DFT results

With RPBE on rescaled PBEsol geometries, we obtain for a foreign Cd atom on the (100) crystal face of Ni [Fm-3m, No. 225] (unreconstructed, with the step along [011], on the vicinal (9 -1 1) surface with terraces 11.0 Å wide, one Cd per 7.3 Å of step, with Cd in place of a top-layer Ni atom in the terrace's middle) a μ(Cd) of 0.0 μB.